Simulation summary

DFT (LDA) predicts that Se-site P (P(Se)) (site 5 of 5) in Hg6SSe5 (P1, triclinic) (1 out of 10) has a calculated highest occupied to lowest unoccupied eigenvalue gap of 0.000 eV.

GW (G0W0@r2SCAN) predicts that Re substituting for Ge in Ge2N2O (Cmc21) (25% Re) has a calculated highest occupied to lowest unoccupied eigenvalue gap of 1.312 eV.

hybrid DFT (HSE06) predicts that O-site H (H(O)) (next to 1 Fe and 1 Hf) in PbFe2HfO6 (lead iron hafnium oxide) (Amm2, orthorhombic) (16.7% H doping) (remark: not the ground state) has a calculated highest occupied to lowest unoccupied eigenvalue gap of 2.409 eV, a total magnetization of the cell of 9 μ_B and a highest spin moment of any atom of 3.957 μ_B.

HSEsol predicts that InAl2As2Sb (P3m1, trigonal) has a calculated highest occupied to lowest unoccupied eigenvalue gap of 0.078 eV.

DD-RSH-CAM predicts that a neutral Na interstitial (Na(i)) in Cs2NaFeBr6 (cesium sodium iron bromide) (I4/mmm, tetragonal) (calculated in a cell of 30 atoms) (remark: not the ground state) has a calculated highest occupied to lowest unoccupied eigenvalue gap of 3.362 eV, a total magnetization of the cell of 14 μ_B and a highest spin moment of any atom of 4.390 μ_B.

B3PW91 gives a neutral U vacancy defect (Vac(U)) (site 1 of 2) in ordered Sr0.5Ca0.5UO4 (P2/m, monoclinic) (calculated in a cell of 24 atoms) a calculated highest occupied to lowest unoccupied eigenvalue gap of 3.214 eV, a total magnetization of the cell of 2 μ_B and a highest spin moment of any atom of 0.738 μ_B.

hybrid DFT (HSE06) gives ordered Sn0.375Ge0.25Si0.375 (P3m1, trigonal) a calculated highest occupied to lowest unoccupied eigenvalue gap of 0.184 eV.

hybrid DFT (HSE06) gives N substituting for O (5-fold site) in SrTiO3 (Imma) (4.17% N) a calculated highest occupied to lowest unoccupied eigenvalue gap of 1.751 eV, a total magnetization of the cell of 1 μ_B and a highest spin moment of any atom of 0.535 μ_B.

DFT (r2SCAN) predicts that a neutral Sn-on-Se antisite defect (Sn(Se)) (next to 2 Sn and 1 Ti) in ordered TiSnS2.5Se1.5 (Cm, monoclinic) (calculated in a cell of 24 atoms) has a calculated highest occupied to lowest unoccupied eigenvalue gap of 0.000 eV.

DD-RSH-CAM gives Ni substituting for Si in orthorhombic MgSiN2 (Pna21) (1 in 8) a calculated highest occupied to lowest unoccupied eigenvalue gap of 1.933 eV, a total magnetization of the cell of 2 μ_B and a highest spin moment of any atom of 2.043 μ_B.

hybrid DFT (HSE06) predicts that Cu-site Al (Al(Cu)) in RaCuB2O5 (C2, monoclinic) (20% Al doping) (remark: doubtful: the k-mesh, or the interpolation on it, may be too coarse) has a calculated highest occupied to lowest unoccupied eigenvalue gap of 0.099 eV.

r2SCAN+D3(BJ) gives Ge-site Ag (Ag(Ge)) (site 2 of 2) in HfGe3O8 (P2/m, monoclinic) (1 out of 12) a calculated highest occupied to lowest unoccupied eigenvalue gap of 0.498 eV.

hybrid DFT (HSE06) gives a neutral Si vacancy defect (Vac(Si)) (site 5 of 5) in Ge2Si9C (Cm, monoclinic) (calculated in a cell of 36 atoms) a calculated highest occupied to lowest unoccupied eigenvalue gap of 0.000 eV.

r2SCAN+D3(BJ) predicts that Ga-site Zn (Zn(Ga)) (site 1 of 7) in ordered Ga0.875Al0.125P (R3m, rhombohedral) (1 out of 21) has a calculated highest occupied to lowest unoccupied eigenvalue gap of 0.000 eV.

DD-r2SCANH predicts that Cu substituting for Ca (site 2 of 2) in two-layer pseudowollastonite (CaSiO3) (C2/c) (1 in 6) has a calculated highest occupied to lowest unoccupied eigenvalue gap of 7.338 eV, a total magnetization of the cell of 1 μ_B and a highest spin moment of any atom of 0.857 μ_B.

r2SCAN-L predicts that Se substituting for Te (site 6 of 7) in CdHg6Te7 (Cm) (1 in 21) has a calculated highest occupied to lowest unoccupied eigenvalue gap of 0.000 eV.

r2SCAN+rVV10 predicts that Br-site S (S(Br)) in PtBr2I2 (C2/m, monoclinic) (1 out of 10) has a calculated highest occupied to lowest unoccupied eigenvalue gap of 0.155 eV.

hybrid DFT (HSE06) predicts that P-site S (S(P)) (site 1 of 2) in In6P2As3Sb (P1, triclinic) (1 out of 4) has a calculated highest occupied to lowest unoccupied eigenvalue gap of 0.000 eV.

DD-r2SCANH predicts that Zn-site Li (Li(Zn)) (site 2 of 4) in BeZn4Se3Te2 (Imm2, orthorhombic) (1 out of 12) has a calculated highest occupied to lowest unoccupied eigenvalue gap of 0.000 eV.

hybrid DFT (HSE06) predicts that a neutral H interstitial (H(i)) in BaMgAsH (P4/nmm, tetragonal) (calculated in a cell of 32 atoms) has a calculated highest occupied to lowest unoccupied eigenvalue gap of 0.792 eV, a total magnetization of the cell of 1 μ_B and a highest spin moment of any atom of 0.214 μ_B.

HISS predicts that Nd substituting for La in rhombohedral LaGaO3 (R-3c) (1 in 6) has a calculated highest occupied to lowest unoccupied eigenvalue gap of 6.486 eV, a total magnetization of the cell of 3 μ_B and a highest spin moment of any atom of 2.904 μ_B.

DD-r2SCANH predicts that a neutral Cl interstitial (Cl(i)) in Rb2PdF2Cl2 (Pmm2, orthorhombic) (calculated in a cell of 28 atoms) has a calculated highest occupied to lowest unoccupied eigenvalue gap of 2.963 eV, a total magnetization of the cell of 1 μ_B and a highest spin moment of any atom of 0.855 μ_B.

AM05 predicts that Se-site C (C(Se)) in PbSe2 (lead selenide) (I4/mcm, tetragonal) (25% C doping) has a calculated highest occupied to lowest unoccupied eigenvalue gap of 0.000 eV.

DFT-PBEsol predicts that Cu4InSb (copper indium antimonide) (F-43m, cubic) has a calculated highest occupied to lowest unoccupied eigenvalue gap of 0.000 eV.